DFT results

Formula  System  Functional  Remark  Result
germanium-I  Cr_Ge, at the measured lattice, charge -1, spin 3/2, about C3v symmetry, nucleus: Ge with 3 Ge at 2.42 to 2.46 Å and 1 Cr at 2.46 Å, 2.46 Å from the atom with the most spin, mean of 3 alike  HSE06  may be spin-contaminated; sensitive to the k-mesh; the isotropic part lacks core polarization  a_iso(⁷³Ge) 31.8 MHz; anisotropic ⁷³Ge hyperfine coupling constant b (A∥ = a + 2b) 2.47 MHz
clean RuAl(110) surface  C atom (bonded to H, 2 C and Co; one of 4 alike) of intact adsorbed CoCp2, surface concentration Γ = 1.00 nm⁻²  r2SCAN ΔSCF on r2SCAN+rVV10 geometries  not checked against measurements; partly dissociated, with a bond stretched by over 18%; may be in another magnetic state; at best metastable, as a reacted form is lower  XPS chemical shift of C 1s vs. C bonded to 4 H in CH4(g) (adsorbate-free surface work function added) -2.20 eV; initial-state C 1s binding energy shift (vs. C bound to 4 H in gaseous CH4, work function of the adsorbate-free surface added) 2.04 eV; final-state (FS) term of the C 1s CLS (ref. C bound to 4 H in CH4 gas, adsorbate-free surface WF added) -4.24 eV
Si0.5Ge0.5(100) with Si–OH and Ge–H on every dimer, alternating sides along the dimer row  surface O atom (bonded to H and Si, and to Zn of the adsorbate; 0.1 Å below the adsorbate-free surface's top heavy atom) beside reacted ZnEt2 (split into C2H5Zn (on Ge and O) and C2H5 (on Si)), surface concentration Γ = 0.82 nm⁻²  r2SCAN ΔSCF on r2SCAN+rVV10 geometries  its lab check passed, but had no case like this; one random arrangement of the alloy; other products may be lower  O 1s core-level binding energy (CLBE, from the surface's pre-adsorption vacuum level, aligned to one measured peak) 537.11 eV
amorphous GaZnO_x (Ga/Zn = 1/1)  O atom (bonded to 1 Ga and 3 Zn at 1.88 to 2.16 Å), non-defective cell, melt-quench realization 7  r2SCAN  such values missed their lab check; a learned potential made the glass  NQCC C_Q for ¹⁷O -1.86 MHz; EFG tensor asymmetry 0.70
N on O's site near the interface of amorphous Al2O3 on amorphous InGaZnO4  1.4 Å into the amorphous Al2O3 from interface 2, at a site bonded to 3 Al  HSE06  one site in one model; one charge is only metastable; includes a wider rearrangement of the stack; not converged with the cell's size; an unsure charge correction; this method missed its lab check  Et − Ev (+4/+3), a-InGaZnO4 2.99 eV; depth of the (+4/+3) defect level below the conduction band edge of amorphous InGaZnO4 -0.37 eV; Et − Ev (+4/+3), a-Al2O3 2.81 eV; depth of the (+4/+3) defect level below the conduction band edge of amorphous Al2O3 2.63 eV
bare tetragonal SrTiO3(001), SrO-ended  ordered monolayer of the sulfonic acid C6H6O3S (R-SO3H → RSO3* + H*, R = phenyl, H* on a surface anion), coverage 2.2 molecules nm⁻², 2 per surface cell  r2SCAN+rVV10 on rev-vdW-DF2 geometries  not checked against measurements  monolayer formation energy per molecule from the uncoated substrate and the vapor (negative values favorable) -3.47 eV
bare m-HfO2(-111) surface  Si atom (in C4H12NSi; bonded to 2 H and N, and to O of the surface) of the adsorbed product of the step SiH2(NEt2)2 → SiH2(NEt2)* + NEt2*, surface concentration Γ = 0.76 nm⁻²  HSE06 ΔSCF on r2SCAN+rVV10 geometries  not checked against measurements; the product may have lower forms  Si 2p3/2 XPS binding-energy shift referenced to Si bonded to 2 H and 2 N in gaseous H2Si[N(C2H5)2]2 0.75 eV
amorphous In-Ga-Zn-O (In:Ga:Zn = 3:2:1)  In atom (bonded to 5 O; to 6 O without the defect; 2.92 Å from the defect) at interstitial H (charge +1; as a hydroxyl; nearest metals Ga at 2.4 Å, Ga at 2.6 Å, Ga at 2.6 Å, In at 2.6 Å and In at 2.9 Å)  r2SCAN  not checked against measurements; a learned potential made the glass; without the cell's charged background, about 0.2 eV higher per unit of positive charge; with the core hole its sign may differ  initial-state ΔBE(In 1s) vs. the In mean in the defect-free film 0.43 eV; initial-state In 1s core-level binding energy shift relative to the same atom in the defect-free structure 0.05 eV